With GGA-PBE, we obtain for the orthorhombic Pb₂OFCl (110) surface [Cmme] (5.3 Å thin film) a calculated minimum vertical band gap of 3.033 eV.
Calculations on a film with its surfaces parallel to the (010) planes of Li₂Ga (roughly 9 Å in thickness, outermost Li sites occupied by Cd) with GGA-PBEsol yield an electron work function of 4.17 eV.
Calculations on the point defect Cr_W in tetragonal WMoCuAl₅ [P4/mmm] (substitution level 1/4) with GGA-PBEsol yield an electronic density of states near the Fermi level (within about 0.4 eV) of 0.222 states/eV per atom.
With GGA-PBEsol, we obtain for the trigonal TlAlPAs (112̄0) surface [P3m1] (12.3 Å thin film) a surface energy of 0.40 J m⁻².